Simulation summary

We ran r2SCAN+rVV10 on monoclinic O4Sn3 (P2_1/c) and found that its average QTAIM atomic volume of Sn is 19.1 Å³ and its average QTAIM atomic volume of O is 13.9 Å³. We ran r2SCAN on tetragonal AuCoNb2 (P4/mmm) and found that its DOS at EF is 0.77 per eV per atom.